We ran r2SCAN+rVV10 on MnCo8 [No. 139] and found that its magnetic moment is 1.99 μB per atom.